Calculated properties

At the r2SCAN meta-GGA level, P42/mnm SnO2 with [Pb_Sn] = 1.1×10²¹ cm⁻³ (4.17% of Sn sites) (periodic array of neutral dopants, at the undoped r2SCAN lattice, site symmetry mmm) (remark: not checked against measurements) shows a mean radius R_1 of the first coordination shell of Pb of 2.138 Å, a shortest nearest-neighbour bond length at the lead atom of 2.123 Å, a maximum nearest-neighbour distance of Pb of 2.146 Å, a distance of Pb from the ideal lattice position of 0.00 Å and a mean NN distance d_NN of the replaced atom (undoped host) of 2.064 Å.